Computed values

We ran DFT-PBE on the (100) surface of Co2NiCu in I4/mmm (5.1 Å film) and found that its magnetic moment is 1.1 μ_B/atom.
When the (100) surface of Rb2S3 in Cmc21 (7.4 Å film) is calculated with DFT-PBEsol, the mean distance to the closest neighbouring atom is 2.539 angstrom, the film thickness t from the outermost nuclear positions is 6.751 angstrom and the shortest interatomic distance is 2.065 angstrom.